First-principles data

monoclinic Pb₃SnS₄ (Pm) / rVV10 / lattice constant a 6.021 Å / lattice constant b 4.241 Å / lattice constant c 8.483 Å